formula, symmetry, system, method, remark, mean phonon-defect scattering rate (2 THz) [ns⁻¹], mean phonon-defect scattering rate (3 THz) [ns⁻¹], mean phonon-defect scattering rate (4 THz) [ns⁻¹], mean phonon-defect scattering rate (6 THz) [ns⁻¹], mean phonon-defect scattering rate (8 THz) [ns⁻¹], mean phonon-defect scattering rate (12 THz) [ns⁻¹]
3C-SiC, F-43m, "As on C's site, charge +1, no free-carrier scattering, 1e20 defects/cm³", r2SCAN + T-matrix and Boltzmann transport, this method missed its lab check on dopants that give free carriers; the defect's scattering is probably a little low, 0.45, 3.4, 23, 320, 100, 84